DFT results

With DFT-r2SCAN, we obtain for a neutral phosphorus vacancy (V$_{P}$) (site 1 of 3) in rhombohedral ordered InP$_{0.375}$As$_{0.625}$ (No. 160) (48-atom cell, chemical potentials of the pure elements) a ΔE$_f$ of 2.8 eV.
With LAK, we obtain for a neutral germanium vacancy (V$_{Ge}$) (site 1 of 6) in tetragonal SnGe$_{11}$ (No. 115) (Ge-rich environment, 24 atoms per supercell) (remark: doubtful: it includes the strain energy of another functional's geometry) a ΔE$_f$ of 2.7 eV.
With DFT-HSE06, we obtain for a neutral He interstitial in NaCaLuH6 (P-6) (27-atom cell, from the pure elements) a ΔE$_f$ of 0.8 eV.
With optB86b-vdW, we obtain for a neutral phosphorus self-interstitial (P$_{i}$) in trigonal ordered Hf$_2$BiAs$_{0.5}$P$_{0.5}$ (No. 164) (32-atom cell, chemical potentials of the pure elements) (remark: doubtful: it includes the strain energy of another functional's geometry) a ΔE$_f$ of 2.3 eV.